Computed values

compound, space group, theory, Ag₂CuPSe₄–Ag₂CuAsSe₄ mixing energy (I4̄ endmembers as reference) [meV per atom]
Ag₄Cu₂AsPSe₈, C2, PBEsol, 2.159